DFT results

[BLYP] platinum (Pt) (Fm-3m): Pt spin moment = 0.00 Bohr magnetons